DFT results

ordered Ta0.25Nb0.75O2 (space group C2/m, monoclinic), under 15 GPa / PBEsol / largest O–ligand distance in the first coordination shell 2.042 Å / (V − V0)/V0 -6.925 %
TaVO5 (space group P2/m), at 10 GPa / PBEsol / largest O–ligand distance in the first coordination shell 2.037 Å / (V − V0)/V0 -7.674 %
ordered Ge0.5Si0.5O2 (space group Cmmm, orthorhombic), uniaxial strain ε = -1% along [001] / PBEsol / largest O–ligand distance in the first coordination shell 1.934 Å / average lateral strain 0.329 %
TiWO5 (space group Pmn21), -0.8% biaxial strain in the (001) plane / PBE / largest O–ligand distance in the first coordination shell 2.020 Å / lattice strain Δd/d0 of the (001) planes 0.679 %
tantalum pentoxide (space group Cmmm, orthorhombic), uniaxial strain ε = -1.6% along [001] / PBE / largest O–ligand distance in the first coordination shell 2.233 Å / average lateral strain 0.118 %
HfNbTi2O8 (space group Pmmm, orthorhombic), (001) in-plane biaxial strain of -1.2% / r2SCAN / largest O–ligand distance in the first coordination shell 2.049 Å / lattice strain Δd/d0 of the (001) planes 0.533 %
germanium dioxide (space group C2/c, monoclinic), (001) in-plane biaxial strain of -0.5% / PBEsol / largest O–ligand distance in the first coordination shell 1.758 Å / lattice strain Δd/d0 of the (001) planes -0.010 %
ordered Mg0.5Zn0.5O (space group Cm, monoclinic), (010) in-plane biaxial strain of -1% / PBEsol / largest O–ligand distance in the first coordination shell 1.987 Å / lattice strain Δd/d0 of the (010) planes 1.099 %
CsLuC2O6 (space group C2/c), +1% uniaxial strain along [100] / r2SCAN / largest O–ligand distance in the first coordination shell 1.290 Å / average lateral strain -0.309 %
ordered Cd0.5Zn0.5Mn2O4 (space group F222, orthorhombic), (001) in-plane biaxial strain of +3% / PBEsol / largest O–ligand distance in the first coordination shell 2.179 Å / lattice strain Δd/d0 of the (001) planes -4.668 %
ordered Hf0.75Zr0.25O2 (space group Pmm2, orthorhombic), (100) in-plane biaxial strain of -1.6% / PBEsol / largest O–ligand distance in the first coordination shell 2.090 Å / lattice strain Δd/d0 of the (100) planes 1.293 %
GeSi2O6 (space group C2, monoclinic), uniaxial strain ε = -1% along [100] / PBE / largest O–ligand distance in the first coordination shell 1.769 Å / average lateral strain 0.189 %
MnO2 (space group Pnnm), +2% uniaxial strain along [001] / PBEsol / largest O–ligand distance in the first coordination shell 1.879 Å / average lateral strain -0.622 %
silica (space group Pna21, orthorhombic), uniaxial strain ε = +3% along [001] / PBE / largest O–ligand distance in the first coordination shell 1.626 Å / average lateral strain -0.152 %
MoCrO4 (space group Cmm2, orthorhombic), uniaxial strain ε = +2% along [100] / PBE / largest O–ligand distance in the first coordination shell 2.005 Å / average lateral strain -0.441 %
ordered Sn0.25Ge0.75O2 (space group Immm, orthorhombic), uniaxial strain ε = +0.8% along [010] / PBEsol / largest O–ligand distance in the first coordination shell 2.032 Å / average lateral strain -0.102 %
W3MoO12 (space group Pmm2) / PBE / largest O–ligand distance in the first coordination shell 1.914 Å
Sc2PbZrO6 (space group Pmn21, orthorhombic), uniaxial strain ε = +1.5% along [100] / PBE / largest O–ligand distance in the first coordination shell 2.363 Å / average lateral strain -0.399 %
ordered Ta0.5Nb0.5O2 (space group Pmmm, orthorhombic), under 3 GPa / r2SCAN / largest O–ligand distance in the first coordination shell 2.090 Å / (V − V0)/V0 -1.107 %
ZrSi2O6 (space group C222, orthorhombic), (001) in-plane biaxial strain of +1.5% / PBE / largest O–ligand distance in the first coordination shell 1.635 Å / lattice strain Δd/d0 of the (001) planes -1.946 %
KCO2 (space group Pbam, orthorhombic) / PBE / largest O–ligand distance in the first coordination shell 1.269 Å
HfSnO4 (space group Cmmm), -1.5% biaxial strain in the (001) plane / PBEsol / largest O–ligand distance in the first coordination shell 2.077 Å / lattice strain Δd/d0 of the (001) planes 1.047 %
Hf3GeO8 (space group Cmmm, orthorhombic), under 3 GPa / r2SCAN / largest O–ligand distance in the first coordination shell 2.533 Å / (V − V0)/V0 -1.109 %
BaPbZr2O6 (space group Pmm2, orthorhombic) / LDA / largest O–ligand distance in the first coordination shell 2.168 Å